First-principles data

crystal; space group; system; method; remark; result
(101) face of alpha-cristobalite (SiO2) bearing 4.9 NH2 groups per square nanometer; -; "surface Si atom (bonded to 3 O, and to O of the adsorbate; 1.5 Å below the adsorbate-free surface's top heavy atom) beside reacted atomic O (turned into H2NO (with NH2 from the slab, on Si)), coverage 0.61 per nm²"; r²SCAN on r²SCAN+rVV10 geometries; "one of several forms of this termination; the surface is metastable, as it has a lower form; other products may be lower"; "Si Bader charge (ground state) 3.22 e; Bader charge of Si with the core hole (hole charge included) 3.48 e"
amorphous In-Ga-Zn oxide (In:Ga:Zn = 5:1:6); -; "O atom (bonded to 3 In and 1 Zn; 2.61 Å from the defect) at an O vacancy with one H 2.5 Å away (charge -1; as H on metal; the missing O was bonded to 2 In and 2 Zn; the metals nearest to the vacant site are In at 1.6 Å, In at 1.9 Å, In at 2.5 Å, Zn at 2.5 Å and Zn at 2.8 Å)"; DFT (r2SCAN); "not checked against measurements; a learned potential made the glass; it may ionize in a larger cell; metals trap two of the electrons, and in HSE06 such forms are almost never as stable as charge +1; includes a lasting rearrangement of the glass; without the cell's charged background, about 0.2 eV higher per unit of positive charge; with the core hole its sign may differ"; "O 1s binding energy shift without final-state effects, relative to the O average in the defect-free film 0.26 eV; initial-state oxygen 1s core-electron binding energy minus that of the same atom without the defect 0.24 eV"
indium gallium oxide (amorphous, 2 In per 1 Ga); -; "In atom (bonded to 5 O; 2.89 Å from the defect) at interstitial H (charge -1; as H on metal; nearest metals In at 1.8 Å, In at 1.9 Å, In at 2.9 Å, In at 3.0 Å and Ga at 3.7 Å)"; LAK on r²SCAN geometries; "such values missed their lab check, which had only other elements; a learned potential made the glass; usually not the lowest form at this charge; the sign means little, as η is near 1"; ¹¹⁵In C_Q -332 MHz
α-Al2O3; R-3c; Si on Al's site next to Zr on Al's site, charge 0, C3 symmetry; HSE06 at r²SCAN's lattice; -; average distance between the defect Si atom and 3 neighboring O atoms 1.714 Å
SiC (silicon carbide); P63mc; B_i at the C core of the vacancy-type Frank partial, 4H polytype, Burgers vector 1/4[0001], line along ⟨11-20⟩, fault plane (0001), lowest core structure found, one defect per 12.3 Å of line; DFT (r2SCAN); -; "B nearest-neighbour distance at the dislocation core (q = 0) 1.51 Å; Löwdin charge on B at the dislocation core in charge state 0 -0.11 e; local magnetic moment of B at the dislocation core, charge state 0 (Hirshfeld partitioning) 0.03 Bohr magnetons; core-centre distance of the minimum-energy site, charge 0 0.4 Å; Voronoi excess volume, before segregation, of its most favourable core site at charge 0 -6.8 %"
HfZrO4; Pc; Fe on Hf's site, net spin 4 μB at charge +2 and 5 μB at charge +1, in a metastable form at charge +2; HSE06 + one-dimensional multiphonon theory; "the same atoms are lower as another defect; may be a broken-symmetry spin state; the spin is unsure; the host also self-traps holes; such values missed their lab check badly, and real capture can be far faster"; "hole capture cross section by direct multiphonon emission at 300 K for the defect in charge state +1 1.2e-17 cm²; hole capture cross section by direct multiphonon emission at 150 K for the defect in charge state +1 6.3e-19 cm²; hole capture cross section by direct multiphonon emission at 450 K for the defect in charge state +1 4.8e-17 cm²; hole capture coefficient Cp at 300 K by direct multiphonon capture, initial charge state +1 8.7e-11 cm³/s; activation energy of the hole capture cross section near 300 K for charge state +1 0.10 eV"
pristine Ru(0001); -; C atom (bonded to 3 H and Hf, and to 3 Ru of the surface) of intact adsorbed Hf(MeCp)2Me(OMe), coverage 0.63 per nm²; r²SCAN+rVV10; "partly dissociated, with a bond stretched by over 18%; at best metastable, as a reacted form is lower"; "shortest C–H bond length 1.11 Å; longest C-H bond distance 1.17 Å; carbon–hafnium bond length 2.78 Å; minimum C–Ru bond distance to the substrate 2.16 Å; maximum C–Ru bond distance to the substrate 2.51 Å; z coordinate relative to the highest non-hydrogen atom of the slab without adsorbate 1.8 Å"
the reaction Mo(CH2CHCH2)Cp(CO)2* → MoCp(CO)2* + CH2CHCH2* on Mo(321); -; -; rev-vdW-DF2; DFT didn't follow the whole path; "d(Mo–C) at the transition state for the bond being cleaved 2.42 Å; ν_imag of the transition state (magnitude, slab frozen) 295 cm⁻¹; Q_ads^TS (Bader, net) -3.37 e; ZPE difference between transition state and initial state -0.07 eV"